Te2O3F2 (P-1) by HSE06+D3 → volume 15 A^3/atom
KSn2S4 (Cm, no. 8) by PET-MAD-S 1.6 (machine-learned potential) → volume 30 A^3/atom
Ba2SnBi2 (C2/m) by r2SCAN meta-GGA → volume 40 A^3/atom
SrHN (I4mm, no. 107) by PET-MAD-S 1.6+D3(BJ) (machine-learned potential) → volume 14 A^3/atom